Simulation summary

With HSEsol, we obtain for LiSbSe2 (space group Pmmm) (remark: doubtful: it includes the strain energy of another functional's geometry) an energy relative to the I41/amd order of 53.15 meV/atom.